First-principles data

crystal, space group, case, theory, remark, energy relative to the ordered P2 structure [meV atom⁻¹]
HfZrSiO₆, P222₁, "P2221 configuration, 0% heteroatomic pairs", HSE, doubtful: it includes the strain energy of another functional's geometry, 0.098
GaSiGe₂, P1̄, -, PBE+D3(BJ), doubtful: it includes the strain energy of another functional's geometry, -8.169
HfSnSiO₆, P222₁, "P2221 configuration, 100% heteroatomic pairs", r²SCAN, doubtful: it includes the strain energy of another functional's geometry, 0.571
tantalum niobium molybdenum silicide TaNbMoSi₆, P222₁, "P2221 configuration, 100% heteroatomic pairs", GGA-PBE, doubtful: it includes the strain energy of another functional's geometry, 0.675